DFT results

| formula | case | functional | remark | result |
|---|---|---|---|---|
| a Ga dangling bond (backed by three N) near the interface of Al2O3 on Al0.25Ga0.75N(0001) | 0.9 Å into the Al0.25Ga0.75N from interface 1, the Ga face, (0001), of Al0.25Ga0.75N against Al2O3, total charge 0, reaction: among the atoms of Ga-F + H2O, a step that breaks Ga-F, O-Al, Al-F and O-H and forms O-H, Al-O and Al-F | r2SCAN + harmonic transition-state theory | one path at one site in one model; a more direct path may be much lower; the reactants have a lower arrangement; only H's modes are counted; no tunnelling; not checked against measurements | kinetic isotope effect on the forward rate, hydrogen over deuterium (at 125 °C) 1.6; kinetic isotope effect on the forward rate, hydrogen over deuterium (at 400 °C) 1.4 |
| a Si dangling bond (backed by two Si and one Ge) near the interface of HfO2/SiO2 on Si0.5Ge0.5(001) strained to Si | 0.6 Å into the Si0.5Ge0.5 from interface 4, the lower (001) face of Si0.5Ge0.5 against SiO2, total charge +1, reaction: Si-H + H in a bond of the channel → bare Si + H2 | r2SCAN + harmonic transition-state theory | one path at one site in one model; a lower spin state wasn't relaxed; only H's modes are counted; no tunnelling; the same calculation in HSE06 missed its lab check | kinetic isotope effect on the forward rate, hydrogen over deuterium (at 125 °C) 2.1; kinetic isotope effect on the forward rate, hydrogen over deuterium (at 400 °C) 1.7; kinetic isotope effect on the reverse rate, hydrogen over deuterium (at 125 °C) 2.5; kinetic isotope effect on the reverse rate, hydrogen over deuterium (at 400 °C) 2.2 |
| a C dangling bond (backed by three Si, a C adatom over a second-layer C) near the interface of nitrided SiO2 on the polar faces of 4H-SiC | 0.5 Å into the amorphous SiO2 from interface 1, the Si face, (0001), of 4H-SiC against nitrided SiO2, total charge +1, reaction: C-H → bare C + H in a nearby bond | r2SCAN + harmonic transition-state theory | one path at one site in one model; a route with other bond changes is lower; the bonds that change differ from those named; an end point may not be fully relaxed; more than one step, with one saddle converged; only H's modes are counted; no tunnelling; the same calculation in HSE06 missed its lab check | kinetic isotope effect on the forward rate, hydrogen over deuterium (at 125 °C) 4.1; kinetic isotope effect on the forward rate, hydrogen over deuterium (at 400 °C) 2.4 |
| O(Hf)3 dangling-bond defect near the a-HfO2/ML-WS2 interface | 1.8 Å into the amorphous HfO2 from interface 1, total charge 0, reaction: O-H → bare O + H on a nearby anion | r2SCAN+rVV10 + harmonic transition-state theory | one path at one site in one model; only H's modes are counted; no tunnelling; not checked against measurements | kinetic isotope effect on the forward rate, hydrogen over deuterium (at 125 °C) 3.7; kinetic isotope effect on the forward rate, hydrogen over deuterium (at 400 °C) 2.4; kinetic isotope effect on the reverse rate, hydrogen over deuterium (at 125 °C) 3.2; kinetic isotope effect on the reverse rate, hydrogen over deuterium (at 400 °C) 2.1 |
| Ge dangling bond back-bonded to two Ge and one O near the HfO2/Ge(001) interface | 0.4 Å into the Ge from interface 2, the lower (001) face of Ge against HfO2, total charge +1, reaction: Ge-H → bare Ge + H in a nearby bond | r2SCAN + harmonic transition-state theory | one path at one site in one model; a route with other bond changes is lower; more than one step, with one saddle converged; a carrier stays in the bands, so the reacting atoms have another charge; only H's modes are counted; no tunnelling; not checked against measurements | kinetic isotope effect on the forward rate, hydrogen over deuterium (at 125 °C) 1.9; kinetic isotope effect on the forward rate, hydrogen over deuterium (at 400 °C) 1.6; kinetic isotope effect on the reverse rate, hydrogen over deuterium (at 125 °C) 1.6; kinetic isotope effect on the reverse rate, hydrogen over deuterium (at 400 °C) 1.5 |
| a regular Si-O bond near the interface of HfO2 on Si(001) | 0.1 Å into the Si from interface 2, the lower (001) face of Si against HfO2, total charge 0, reaction: Si-O + H2 → Si-H + H-O | r2SCAN + harmonic transition-state theory | one path at one site in one model; only H's modes are counted; no tunnelling; not checked against measurements | kinetic isotope effect on the forward rate, hydrogen over deuterium (at 125 °C) 1.4; kinetic isotope effect on the forward rate, hydrogen over deuterium (at 400 °C) 1.6 |
| regular gallium–oxygen bond near the interface of amorphous SiO2 on β-Ga2O3(-201) | 0.0 Å into the β-Ga2O3 from interface 1, total charge 0, reaction: Ga-O + NH3 → Ga-NH2 + H-O | r2SCAN + harmonic transition-state theory | one path at one site in one model; only H's modes are counted, with one too many at the saddle; no tunnelling; not checked against measurements | kinetic isotope effect on the forward rate, hydrogen over deuterium (at 125 °C) 1.1; kinetic isotope effect on the forward rate, hydrogen over deuterium (at 400 °C) 1.0; kinetic isotope effect on the reverse rate, hydrogen over deuterium (at 125 °C) 1.0; kinetic isotope effect on the reverse rate, hydrogen over deuterium (at 400 °C) 1.0 |
| a regular Si-O bond near the interface of orthorhombic Hf0.5Zr0.5O2(100) on amorphous SiO2 | 0.1 Å into the amorphous SiO2 from interface 2, total charge 0, reaction: among the atoms of Si-O + H2, a step that breaks Si-O and H-H and forms Zr-O, Si-H and O-H | r2SCAN + harmonic transition-state theory | one path at one site in one model; a more direct path may be much lower; only H's modes are counted, with one too many at the saddle; no tunnelling; not checked against measurements | kinetic isotope effect on the forward rate, hydrogen over deuterium (at 125 °C) 0.8; kinetic isotope effect on the forward rate, hydrogen over deuterium (at 400 °C) 1.1; kinetic isotope effect on the reverse rate, hydrogen over deuterium (at 125 °C) 1.6; kinetic isotope effect on the reverse rate, hydrogen over deuterium (at 400 °C) 1.3 |